First-principles data

When cleavage of RhCl(PF3)2* into RhCl(PF3)* and PF3* on MnP-type RhSi(011) terminated by Si (axis convention b < a < c) is calculated with r2SCAN+rVV10//rev-vdW-DF2 (remark: this method puts whole depositions too far uphill), the ΔE_rxn (species adsorbed separately) is 0.24 eV.
We ran r2SCAN+rVV10 on the band of the antisymmetric deformation of CH3 bonded to C (mixed with the antisymmetric deformation of CH3 bonded to N; scissor of CH2 bonded to C and N; 5 modes per cell) at the reacting site after the step N-H* + Hf(NEtMe)4 → N-Hf(NEtMe)3* + HNEtMe on AlN(10-10) with all Al on-top sites singly occupied by NH2 and all N on-top sites by H (0.9 nm² cell) (remark: noisy force constants; the product may have lower forms) and found that its harmonic wavenumber of the lowest mode in the band is 1460 cm⁻¹ and its max. harmonic freq. in the band is 1496 cm⁻¹.